Calculated properties

Task: estimate the rVV10 result for the hafnium tin sulfide HfSnS₄ (space group P-3m1, No. 164) (remark: doubtful).
Answer: hole mass (harmonic mean over directions) 1.391 m_e

Q: What does GGA-PBEsol give for the lead mercury zinc telluride Pb₂HgZn₂Te₅ (space group R3m, No. 160) (remark: doubtful: the gap is so narrow that the bands may be inverted)?
A: The hole mass (harmonic mean over directions) is 0.446 m_e.

Task: estimate the BEEF-vdW result for powellite (calcium molybdenum oxide) (-0.8% (100) biaxial strain).
Answer: hole mass (harmonic mean over directions) 2.372 m_e, energy relative to the unstrained cell 0.883 meV/atom and mean in-plane stress, positive in tension -1.015 GPa

Q: What does GGA-PBEsol give for the magnesium silver indium telluride MgAgInTe₃ (space group Cm, No. 8) (remark: doubtful)?
A: The hole mass (harmonic mean over directions) is 0.167 m_e.

Task: estimate the LDA result for K₃TaSe₃Te (space group Cmc2₁, No. 36).
Answer: hole mass (harmonic mean over directions) 0.963 m_e

Task: estimate the GGA-PBEsol result for Li₂CdSTe (space group P3m1, No. 156).
Answer: hole mass (harmonic mean over directions) 0.351 m_e

Task: estimate the r²SCAN result for a two-dimensional crystal of C₃NH₅Br (remark: doubtful).
Answer: hole mass (harmonic mean over directions) 4.565 m_e

Q: What does GGA-PBEsol give for BaMgBiTaO₆ (space group F-43m, No. 216) (remark: doubtful)?
A: The hole mass (harmonic mean over directions) is 1.510 m_e.

Q: What does HSE06 give for the magnesium tin oxide Mg₆SnO₈ (space group Fm-3m, No. 225) (+0.75% (001) biaxial strain) (remark: doubtful)?
A: The hole mass (harmonic mean over directions) is 1.563 m_e.

Task: estimate the r2SCAN+D4 result for C₁₀H₁₂P₂O₄ (space group P-1, No. 2).
Answer: hole mass (harmonic mean over directions) 2.123 m_e

Q: What does HLE17 give for AgAlSe2O8 (space group C2/m) (remark: doubtful)?
A: The hole mass (harmonic mean over directions) is 4.486 m_e.

Q: What does rev-vdW-DF2 give for W₂MoSe₄Te₂ (space group P3m1, No. 156) (+0.75% (0001) biaxial strain)?
A: The hole mass (harmonic mean over directions) is 0.890 m_e, the energy relative to the unstrained cell is 1.435 meV/atom and the mean in-plane stress, positive in tension is 1.407 GPa.

Q: What does AK13 give for SeOI₂ (space group P2₁/m, No. 11) (in the unit cell of SOI₂)?
A: The hole mass (harmonic mean over directions) is 0.541 m_e.

Task: estimate the GFN1-xTB (tight binding) result for B3N2P (space group Fmm2) (remark: doubtful).
Answer: hole mass (harmonic mean over directions) 0.578 m_e

Q: What does GGA-PBEsol give for normal spinel magnesium orthostannate (remark: doubtful)?
A: The hole mass (harmonic mean over directions) is 0.727 m_e.

Task: estimate the rev-vdW-DF2 result for AgNCO (space group P2₁/m, No. 11) (1.5 GPa) (remark: doubtful).
Answer: hole mass (harmonic mean over directions) 1.446 m_e

Task: estimate the optB88-vdW result for C₈H₇BrO₂Ru (space group P-1, No. 2) (remark: doubtful).
Answer: hole mass (harmonic mean over directions) 7.944 m_e

Task: estimate the optPBE-vdW result for Mg3Y2O6 (space group R3m) (remark: doubtful).
Answer: hole mass (harmonic mean over directions) 2.244 m_e

Q: What does LAK give for the rubidium titanium tungsten nitride Rb₂TiWN₄ (space group I-4, No. 82) (+1% (001) biaxial strain)?
A: The hole mass (harmonic mean over directions) is 0.719 m_e.

Task: estimate the r²SCAN result for the cadmium zinc selenide CdZnSe₂ (space group Pmc2₁, No. 26).
Answer: hole mass (harmonic mean over directions) 0.307 m_e

Q: What does GGA-PBEsol give for Mg₂Sb₂O₇ (space group C2/m, No. 12)?
A: The hole mass (harmonic mean over directions) is 4.091 m_e, the shear modulus (Hill average) is 36.74 GPa, the Young's modulus (Hill average) is 97.06 GPa, the Poisson's ratio (Hill average) is 0.321 and the longitudinal speed of sound in a polycrystal is 5.604 km/s.

Q: What does AM05 give for Mg4SSeTe2 (space group C2/m)?
A: The hole mass (harmonic mean over directions) is 0.300 m_e.

Q: What does r²SCAN give for the yttrium bismuth oxide Y₃BiO₆ (space group R-3, No. 148) (remark: doubtful)?
A: The hole mass (harmonic mean over directions) is 2.315 m_e.

Task: estimate the r2SCAN+rVV10 result for carbon bisulfide (CS₂) (space group Cmce, No. 64) (1.5 GPa).
Answer: hole mass (harmonic mean over directions) 0.847 m_e